Simulation summary

Calculations on InGa4AlN6 (Cm) (+1% uniaxial strain along [100]) with GFN1-xTB (tight binding) yield a volume of 14 Å^3/atom. With DFT-PBE, we obtain for Ba4Zn2AsPBi2 (Cm) (+1.5% biaxial strain in the (001) plane) a distance from Bi to its farthest first-shell neighbor of 2.929 Å and a strain component in the direction normal to (001) of -1.047 %. With DFT-PBEsol, we obtain for rhombohedral InGaZnO4 (R3m, rhombohedral) ((0001) biaxial strain, ε = -2%) a volume of 11 Å^3/atom. With DFT (LDA), we obtain for hexagonal ZrSeTe (P-6m2, hexagonal) an average DOS within approximately ±0.2 eV of the Fermi level of 0.420 states/eV per atom.